First-principles data

compound & symmetry & functional & remark & energy of mixing from HfZrO4 and HfZrS4 in the Cmmm structure [meV/atom] \\
\hline
HfZrS2O2 & Cmmm, no. 65 & TPSS & doubtful: it includes the strain energy of another functional's geometry & 95.31 \\
HfZrS3O & Amm2, no. 38 & TPSS & doubtful: it includes the strain energy of another functional's geometry & 50.53 \\